Calculations on ordered AlP0.5Sb0.5 (P3m1) (+1% equibiaxial strain in (0001)) with DFT-PBEsol yield an energy relative to the unstrained cell of 2.128 meV/atom and a mean in-plane stress, positive in tension of 1.386 GPa.
Calculations on AlZrZn2 (Amm2) with DFT-HSE06 yield a calculated band gap of 0.00 eV.
Calculations on Y3GaInN5 (Imm2) with DFT-r2SCAN yield a lowest optical phonon at the zone centre (negative if imaginary) of -225.6 cm⁻¹.
Calculations on Rb5AuO2Te (P4/mmm) with HISS (remark: doubtful) yield a hole mass (harmonic mean over directions) of 2.069 m_e.
With DFT-HSE06, we obtain for ordered InP0.5As0.5 (R3m) (+3% equibiaxial strain in (0001)) a calculated band gap of 0.44 eV.
Calculations on ordered Cd0.25Hg0.25Zn0.5Te (P3m1) with AM05 (remark: doubtful: the gap is so narrow that the bands may be inverted) yield a mean electron mass of 0.03 electron masses.
Experimentally, AgAlS2 (I-42d) has a refractive index of 2.3 (chalcopyrite). With HSE06+BSE, we obtain for chalcopyrite AgAlS2 (I-42d) a refractive index at 589 nm with excitons of 2.487.
Calculations on Rh4NiPtAl6 (I4/mmm) with DFT-PBEsol yield a density of states within about 0.4 eV of the Fermi level of 0.415 states/eV per atom.